Calculations on bcc W with r2SCAN+SOC (remark: not checked against measurements) yield a product ρλ of resistivity and mean free path (constant mean free path) of 10.3 ×10⁻¹⁶ Ω m².
With rev-vdW-DF2 on r2SCAN+rVV10 geometries, we obtain for the reaction As-As + H2O → As-OH + H-As of one molecule with one As-As bond in non-crystalline As₂Se₃ (mean over 3 typical bonds) (remark: barely checked against measurements; a learned potential made the glass; probably about 0.2 eV too low, to judge by coupled cluster on molecules; many such bonds gave no path; at some sites the attacked bond doesn't fully break; at some sites a higher saddle may lie on the way) a transition-state energy (relative to the free gas and the empty glass) of 1.73 eV and an activation barrier (from the molecule's lowest state beside the bond) of 2.14 eV.
With transition-state theory on HSE06-D3(BJ)//r2SCAN+rVV10, we obtain for HfCl4 adsorbed on a full inhibitor layer of butylphosphonic acid (bound by BuPO3H2 + OH* → PC4H10O3* + H2O; 4.5 per nm²), less one molecule per cell, on hydroxylated m-ZrO₂(1̄11) with 4.5 bridging OH/nm² (1.33 nm² cell) (remark: not checked against measurements; a better pose may have been missed; the reference layer relaxed to a lower form; with estimated vibrations) a log10 of the rate constant of molecular desorption in s⁻¹ (150 °C) of 10.0, a log10 of the rate constant of molecular desorption in s⁻¹ (250 °C) of 11.3 and a log10 of the rate constant of molecular desorption in s⁻¹ (350 °C) of 12.1.
With r2SCAN (VASP), we obtain for Se substituting for Sb at the (110) antiphase boundary in GaSb in F4̄3m (charge +1, relative to its site in the bulk) (remark: not checked against measurements) a site energy (1.2 Å from the fault's middle, beside 3 Ga and 1 Sb) of 0.320 eV, a site energy (3.2 Å from the fault's middle, beside 4 Ga) of -0.032 eV and a site energy (5.4 Å from the fault's middle, beside 4 Ga) of 0.006 eV.
With B2GP-PLYP-D3(BJ)//ωB97X-D3(BJ), we obtain for gaseous SiH2Br (name: bromosilyl radical) an adiabatic ionization energy of 7.73 eV.
With r2SCAN+rVV10, we obtain for MoO2Cl2 adsorbed on H-passivated 4H-SiC(0001) with one H atom per top-layer Si (0.98 nm² cell) (remark: on the hexagonally stacked one of this polytype's two terraces) a shortest distance from the molecule's Mo to the surface's H of 3.11 Å and a net Bader charge of the adsorbed molecule of -0.02 e.
With rev-vdW-DF2, we obtain for the reaction N2H4* → 2 NH2* on Ru(0001) precovered with 1.9 acac per nm² (1.59 nm² cell, acac: acetylacetonate) (remark: this method missed its lab check on clean surfaces' barriers) an activation barrier from the adsorbed reactant of 0.64 eV and a reverse activation barrier from the separately adsorbed products of 1.71 eV.
With G₀W₀@r2SCAN + r2SCAN relaxation energies, we obtain for B_Hf in ordered Hf₀.₅Zr₀.₅O₂ in P2₁ (an ordered alloy) (remark: the carriers may be the host's own; a charge may not be stable; the host's gap may be too narrow; the carriers probably lie mostly on the host's atoms; not converged with the cell's size; not checked against measurements) a transition level above valence band (+3/+2) of 0.85 eV.
With TASK on r2SCAN+rVV10 geometries, we obtain for a shorted metal-ferroelectric-metal structure of Pca2_1 Hf₀.₅Zr₀.₅O₂(001) with W(110) as top and bottom electrodes (8 cation planes thick, ordered alloy, bcc W strained to fit the film, single domain, polarization counted from cubic fluorite, with Si in place of all the outermost cations at its top interface) (remark: not checked against measurements; an interface reacted; such voltages were far off in lab checks, mostly with the wrong sign) a built-in voltage (top electron barrier minus bottom, at zero displacement field) of -0.34 V.
Calculations on the bond scission of adsorbed Rh(CH₂CHCHCH₂) that gives Rh(CH₂CHCCH₂)* and H* on rhodium (211) with RPBE//rev-vdW-DF2 yield an activation barrier from the adsorbed reactant of 0.94 eV.
With rev-vdW-DF2, we obtain for a 4-atom Fe cluster on bare monoclinic HfO2(-111) (lowest form found, unreacted with the surface) (remark: the same calculation in r2SCAN+rVV10 missed its lab check; rests on an intact structure that is metastable against reacting with the surface) a binding energy per atom against isolated adatoms (positive if bound) of 1.39 eV and an energy to detach one atom as an isolated adatom of 2.03 eV.
Calculations on W on In's site in InGaZnO4 in P2/m (with its cations ordered, on the In site with 6 O neighbours at a mean 2.19 Å, net spin 1 μB at charge +2 and 2 μB at charge +1) with r2SCAN (remark: one charge would lose its carrier to a band) yield a mass-weighted displacement ΔQ between the charge states (+2/+1) of 1.66 amu^½ Å and a largest displacement of an atom between the charge states (+2/+1) of 0.10 Å.
Calculations on the reaction Ru(chd)(CO)3 → Ru(chd)(CO)2* + CO* (Ru(chd)(CO)3 = tricarbonyl(1,3-cyclohexadiene)ruthenium) at a full inhibitor layer of butylphosphonic acid (bound by BuPO3H2 → PC4H10O3* + ½ H2; 5.6 per nm²), less one molecule per cell, on clean TiN(100) surface (1.78 nm² cell) with rev-vdW-DF2//r2SCAN+rVV10 (remark: not checked against measurements; from a constrained structure, not a true saddle) yield a transition-state energy (relative to the separated reactants) of 4.33 eV, an activation barrier (from the adsorbed state) of 4.80 eV and a shift of the transition-state energy by the inhibitor (inhibited less uninhibited surface, each at its best site) of 4.79 eV.
With HSE06 ΔSCF on r2SCAN+rVV10 geometries, we obtain for a Ge atom (bonded to 2 Cl, and to O of the surface) of intact adsorbed GeCl2 on α-Al₂O₃ (0001) (hydroxylated, bridging OH: 15.3 nm⁻²) (coverage 0.73 per nm²) (remark: its lab check passed, but had no case like this; a 3p hole stands in for the 3d one) a core-level Ge 3d5/2 binding energy (from the vacuum level of the adsorbate-free surface, calibrated to one measured line) of 35.48 eV.
With scalar-relativistic r2SCAN, we obtain for an isolated pair of neutral Mn and La atoms (lowest electronic state found) a highest occupied orbital energy (0.7 Å apart) of -2.57 eV, a highest occupied orbital energy (0.8 Å apart) of -3.75 eV, a highest occupied orbital energy (0.9 Å apart) of -3.60 eV, a highest occupied orbital energy (1 Å apart) of -3.48 eV, a highest occupied orbital energy (1.1 Å apart) of -3.94 eV and a highest occupied orbital energy (1.2 Å apart) of -3.79 eV.
Calculations on the bond scission of adsorbed SiH₂Cl that gives SiHCl* and H* on nickel (111) with rev-vdW-DF2 (remark: not checked against measurements) yield a reaction energy (each species adsorbed separately) of -0.12 eV.